When a Ga atom (bonded to 4 O; 3.68 Å from the defect) at an O vacancy holding one H (charge -1; as H on metal; the missing O was bonded to 1 In and 2 Ga; nearest metals Ga at 1.6 Å, Ga at 2.0 Å, In at 2.2 Å, Ga at 3.3 Å and Ga at 3.3 Å) in amorphous In-Ga oxide (In:Ga = 1:5) is calculated with HSE06 on r2SCAN geometries (remark: such values missed their lab check; a learned potential made the glass; metals trap two of the electrons, and in HSE06 such forms are almost never as stable as charge +1), the C_Q (e²qQ/h) of ⁷¹Ga is 22.9 MHz.
We ran r2SCAN with semicore states on a Ga atom (bonded to 4 O at 1.81 to 1.87 Å) in amorphous gallium-zinc oxide (1:1 Ga:Zn) (pristine, quenched model 6) (remark: such values missed their lab check; a learned potential made the glass) and found that its C_Q (e²qQ/h) of ⁷¹Ga is 14.8 MHz.
We ran HSE06 on r2SCAN geometries on a Ga atom (bonded to 4 O; 2.86 Å from the defect) at interstitial H (charge -1; as H on metal; nearest metals Ga at 1.7 Å, Ga at 1.9 Å, Ga at 2.8 Å, Ga at 2.9 Å and In at 3.3 Å) in amorphous InGaZnO_x (In/Ga/Zn molar ratio 3/2/1) (remark: such values missed their lab check; a learned potential made the glass; usually not the lowest form at this charge; the sign means little, as η is near 1) and found that its C_Q (e²qQ/h) of ⁷¹Ga is -7.7 MHz.
We ran LAK on r2SCAN geometries on a Ga atom (with a share of the trapped electrons; neighbours O at 1.92, 1.93 and 1.99 Å; nearest metal Ga at 2.53 Å; 1.47 Å from the defect) at an O vacancy (charge 0; the missing O was bonded to 3 Ga; nearest metals Ga at 1.5 Å, Ga at 1.6 Å, Ga at 2.3 Å, Ga at 3.4 Å and Ga at 3.4 Å) in amorphous gallium-zinc oxide (5:1 Ga:Zn) (remark: such values missed their lab check; a learned potential made the glass) and found that its C_Q (e²qQ/h) of ⁷¹Ga is 27.5 MHz and its asymmetry parameter η of the electric field gradient tensor is 0.82.
We ran LAK on r2SCAN geometries on a Ga atom (bonded to 5 O; 3.95 Å from the defect) (the lower in coupling of 2 such) at an O vacancy holding one H (charge +1; as H on metal; the missing O was bonded to 1 In, 1 Ga and 1 Zn; nearest metals In at 1.7 Å, Zn at 2.1 Å, Ga at 2.4 Å, In at 3.2 Å and In at 3.4 Å) in amorphous In-Ga-Zn oxide (In:Ga:Zn = 2:3:1) (remark: such values missed their lab check; a learned potential made the glass; includes a lasting rearrangement of the glass) and found that its C_Q (e²qQ/h) of ⁷¹Ga is -20.5 MHz.
We ran r2SCAN with semicore states on a Ga atom (bonded to 4 O at 1.83 to 1.89 Å) in amorphous InGaZnO_x (In/Ga/Zn molar ratio 4/1/1) (pristine, quenched model 5) (remark: such values missed their lab check; a learned potential made the glass; the sign means little, as η is near 1) and found that its C_Q (e²qQ/h) of ⁷¹Ga is 8.3 MHz.
When a Ga atom (bonded to 4 O at 1.80 to 1.88 Å) in amorphous gallium-zinc oxide (2:1 Ga:Zn) (pristine, quenched model 5) is calculated with LAK on r2SCAN geometries (remark: such values missed their lab check; a learned potential made the glass), the C_Q (e²qQ/h) of ⁷¹Ga is -16.9 MHz.
When a Ga atom (bonded to 4 O; 3.43 Å from the defect) at interstitial H (charge -1; as H on metal; nearest metals Zn at 1.6 Å, Ga at 1.8 Å, Ga at 2.4 Å, Ga at 2.8 Å and Ga at 2.9 Å) in amorphous InGaZnO_x (In/Ga/Zn molar ratio 1/4/1) is calculated with LAK on r2SCAN geometries (remark: such values missed their lab check; a learned potential made the glass; usually not the lowest form at this charge; includes a lasting rearrangement of the glass), the C_Q (e²qQ/h) of ⁷¹Ga is 19.5 MHz.
When a Ga atom (neighbours O at 1.85, 1.86 and 1.93 Å; H at 1.57 Å; nearest metal Zn at 3.02 Å; 1.57 Å from the defect) at an O vacancy holding two H (charge 0; as two H on metals; the missing O was bonded to 1 Ga and 3 Zn; nearest metals Ga at 1.7 Å, Zn at 2.2 Å, Zn at 2.4 Å, Zn at 2.5 Å and Zn at 3.3 Å) in amorphous gallium-zinc oxide (1:2 Ga:Zn) is calculated with LAK on r2SCAN geometries (remark: such values missed their lab check; a learned potential made the glass; includes a lasting rearrangement of the glass), the C_Q (e²qQ/h) of ⁷¹Ga is 19.7 MHz and the asymmetry parameter η of the electric field gradient tensor is 0.83.
We ran HSE06 on r2SCAN geometries on a Ga atom (neighbours O at 1.89, 1.92, 1.92 and 1.98 Å; H at 1.75 Å; nearest metal Ga at 2.98 Å; 1.75 Å from the defect) at interstitial H (charge -1; as H on metal; nearest metals Ga at 1.7 Å, In at 1.8 Å, Zn at 3.0 Å, In at 3.0 Å and Zn at 3.1 Å) in amorphous InGaZnO_x (In/Ga/Zn molar ratio 2/1/2) (remark: such values missed their lab check; a learned potential made the glass; usually not the lowest form at this charge; includes a lasting rearrangement of the glass) and found that its C_Q (e²qQ/h) of ⁷¹Ga is 17.3 MHz and its asymmetry parameter η of the electric field gradient tensor is 0.19.
We ran r2SCAN with semicore states on a Ga atom (bonded to 5 O at 1.89 to 2.04 Å) in amorphous indium-gallium oxide (1:1 In:Ga) (pristine, quenched model 7) (remark: such values missed their lab check; a learned potential made the glass) and found that its C_Q (e²qQ/h) of ⁷¹Ga is 12.5 MHz.
When a Ga atom (bonded to 5 O; to 4 O without the defect; 2.87 Å from the defect) at an O vacancy holding two H (charge +2; as one H on metal and a hydroxyl; the missing O was bonded to 3 Ga; nearest metals Ga at 1.8 Å, Ga at 1.8 Å, Ga at 2.3 Å, Ga at 2.9 Å and Ga at 3.3 Å) in amorphous Ga2O3 is calculated with HSE06 on r2SCAN geometries (remark: such values missed their lab check; a learned potential made the glass), the C_Q (e²qQ/h) of ⁷¹Ga is 10.4 MHz.
When a Ga atom (bonded to 4 O; 3.23 Å from the defect) at interstitial H (charge +1; as a hydroxyl; nearest metals Ga at 2.4 Å, Ga at 2.5 Å, In at 3.0 Å, Ga at 3.2 Å and Ga at 3.3 Å) in amorphous indium-gallium oxide (1:2 In:Ga) is calculated with LAK on r2SCAN geometries (remark: such values missed their lab check; a learned potential made the glass; includes a lasting rearrangement of the glass), the C_Q (e²qQ/h) of ⁷¹Ga is 17.0 MHz.
We ran HSE06 on r2SCAN geometries on a Ga atom (neighbours O at 1.85, 1.90 and 1.98 Å; H at 1.57 Å; nearest metal Ga at 3.10 Å; 1.57 Å from the defect) at interstitial H (charge -1; as H on metal; nearest metals Ga at 1.6 Å, In at 2.5 Å, In at 2.8 Å, In at 3.0 Å and Ga at 3.2 Å) in amorphous In-Ga oxide (In:Ga = 2:1) (remark: such values missed their lab check; a learned potential made the glass; usually not the lowest form at this charge; the sign means little, as η is near 1) and found that its C_Q (e²qQ/h) of ⁷¹Ga is 22.4 MHz and its asymmetry parameter η of the electric field gradient tensor is 0.99.
When a Ga atom (bonded to 4 O; 3.54 Å from the defect) at an O vacancy with one H 3.7 Å away (charge -1; as H on metal; the missing O was bonded to 1 Ga and 3 Zn; the metals nearest to the vacant site are Ga at 1.3 Å, Ga at 1.7 Å, Zn at 2.3 Å, Zn at 3.3 Å and Zn at 3.4 Å) in amorphous InGaZnO_x (In/Ga/Zn molar ratio 1/3/6) is calculated with HSE06 on r2SCAN geometries (remark: such values missed their lab check; a learned potential made the glass; metals trap two of the electrons, and in HSE06 such forms are almost never as stable as charge +1; the sign means little, as η is near 1), the C_Q (e²qQ/h) of ⁷¹Ga is -14.1 MHz.
When a Ga atom (bonded to 4 O; 3.65 Å from the defect) at an O vacancy holding one H (charge -1; as H on metal; the missing O was bonded to 1 In and 3 Zn; nearest metals Zn at 1.7 Å, Zn at 1.9 Å, Zn at 2.0 Å, In at 2.4 Å and Zn at 3.6 Å) in amorphous InGaZnO_x (In/Ga/Zn molar ratio 1/1/4) is calculated with r²SCAN (remark: such values missed their lab check; a learned potential made the glass; it may ionize in a larger cell; metals trap two of the electrons, and in HSE06 such forms are almost never as stable as charge +1; includes a lasting rearrangement of the glass), the C_Q (e²qQ/h) of ⁷¹Ga is 9.1 MHz and the asymmetry parameter η of the electric field gradient tensor is 0.65.
We ran HSE06 on r2SCAN geometries on a Ga atom (neighbours O at 1.81, 1.83 and 1.86 Å; H at 1.61 Å; nearest metal Ga at 2.82 Å; 1.61 Å from the defect) at an O vacancy holding two H (charge 0; as two H on metals; the missing O was bonded to 2 Ga and 1 Zn; nearest metals Zn at 1.7 Å, Ga at 1.9 Å, Ga at 2.1 Å, Ga at 3.1 Å and Zn at 3.3 Å) in amorphous InGaZnO_x (In/Ga/Zn molar ratio 1/2/1) (remark: such values missed their lab check; a learned potential made the glass) and found that its C_Q (e²qQ/h) of ⁷¹Ga is -10.2 MHz and its asymmetry parameter η of the electric field gradient tensor is 0.26.
We ran r²SCAN on a Ga atom (bonded to 4 O; 3.13 Å from the defect) at interstitial H (charge -1; as H on metal; nearest metals In at 1.9 Å, In at 2.1 Å, Zn at 2.7 Å, Zn at 2.9 Å and In at 3.1 Å) in amorphous InGaZnO_x (In/Ga/Zn molar ratio 5/1/6) (remark: such values missed their lab check; a learned potential made the glass; usually not the lowest form at this charge; the sign means little, as η is near 1) and found that its C_Q (e²qQ/h) of ⁷¹Ga is 10.9 MHz and its asymmetry parameter η of the electric field gradient tensor is 0.94.
When a Ga atom (bonded to 4 O; 3.11 Å from the defect) at interstitial H (charge +1; as a hydroxyl; nearest metals Ga at 2.3 Å, Ga at 2.4 Å, Zn at 2.5 Å, Zn at 2.9 Å and Ga at 3.1 Å) in amorphous InGaZnO_x (In/Ga/Zn molar ratio 1/3/2) is calculated with r²SCAN (remark: such values missed their lab check; a learned potential made the glass; includes a lasting rearrangement of the glass), the C_Q (e²qQ/h) of ⁷¹Ga is 11.1 MHz and the asymmetry parameter η of the electric field gradient tensor is 0.16.